GaB₂P₃ (space group P3m1) by PBEsol => G_VRH 87.50 GPa, E_Hill 212.4 GPa, elastic stiffness coefficient c11 231.3 GPa, elastic stiffness coefficient c12 52.88 GPa, elastic stiffness coefficient c13 60.61 GPa, elastic stiffness coefficient c33 314.9 GPa